| formula | case | theory | remark | net restoring force F acting on the recoiling OH at 6.37 fs [eV/Å] | net restoring force F acting on the recoiling OH at 13.41 fs [eV/Å] | net restoring force F acting on the recoiling OH at 20.04 fs [eV/Å] | net restoring force F acting on the recoiling OH at 28.89 fs [eV/Å] | net restoring force F acting on the recoiling OH at 39.39 fs [eV/Å] | net restoring force F acting on the recoiling OH at 49.89 fs [eV/Å] |
|---|---|---|---|---|---|---|---|---|---|
| hydroxylated monoclinic ZrO2(-111), with 4.5 bridging OH per nm² | recoil ejection of OH from the surface, kick along the outward normal to the group OH as a whole, which has 2 O-Zr bonds to the surface and whose O lies 0.39 Å below the highest atom, 1.33 nm² cell at 0 K, one trajectory after a recoil of 6.595 eV | r²SCAN molecular dynamics | the fragment may still share charge with the slab where its flight was stopped | 2.53 | 2.41 | 1.86 | 1.29 | 0.83 | 0.54 |